## monoclinic RuNi3Ge2Si2 (Pm)
MACE-MPA-0 (machine-learned potential) results
formation energy from the elements: -0.4 eV/atom

## hexagonal Hf3Ti2Si3 (P6_3/mcm)
PET-OMAD-S (machine-learned potential) results
formation energy from the elements: -0.9 eV/atom

## Ti2GeO6 (C2)
DFT (PBEsol) results
formation energy from the elements: -2.6 eV/atom

## trigonal Mg6Se5Te (P3m1)
DFT (PBE) results
formation energy from the elements: -1.2 eV/atom

## trigonal LiAgB2Si2 (P-3m1)
DFT (PBE) results
formation energy from the elements: 0.1 eV/atom

## SrCdPCl (Pmm2)
RPBE results
formation energy from the elements: -1.0 eV/atom

## tetragonal cesium lead bromide (I4/mcm)
PBE+D3(BJ) results
remark: doubtful: it includes the strain energy of another functional's geometry
formation energy from the elements: -1.5 eV/atom

## trigonal CaLa2Zr (P-3m1)
PET-OMAD-S (machine-learned potential) results
formation energy from the elements: 0.2 eV/atom

## fluorite-type lanthanum dihydride, started as I4/mmm
PW91 results
formation energy from the elements: -0.6 eV/atom
experimental value: formation enthalpy = -208 kJ/mol (298 K)

## rhombohedral ScInGa2O6 (R3)
DFT (LDA) results
remark: doubtful: it includes the strain energy of another functional's geometry
formation energy from the elements: -2.5 eV/atom

## GeSi6C7 (I-4m2)
PET-OMat-S (machine-learned potential) results
formation energy from the elements: -0.2 eV/atom

## PbSrTi2O6 (P4mm)
DFT (PBEsol) results
formation energy from the elements: -2.8 eV/atom

## cubic cesium germanium iodide (Pm-3m)
DFT (r2SCAN) results
formation energy from the elements: -1.1 eV/atom

## tetragonal Sr2HfRuO6 (I4/m)
DFT (PBE) results
formation energy from the elements: -2.6 eV/atom

## RuCo2Ni (P4/mmm)
LAK results
remark: doubtful: it includes the strain energy of another functional's geometry
formation energy from the elements: 0.1 eV/atom

## orthorhombic TaWMoAs3 (Amm2)
DFT (r2SCAN) results
formation energy from the elements: -0.3 eV/atom